{"compound": "O vacancy near the interface of an amorphous HfO2 layer on a WS2 monolayer", "system": "5.1 Å into the amorphous HfO2 from interface 2, at a site bonded to 3 Hf", "method": "TASK", "remark": "one site in one model; shallow levels aren't counted; the defect moves or rebonds away from this site; a lower structure may be missing", "stable charge state across the band gap of monolayer WS2 [e]": 2}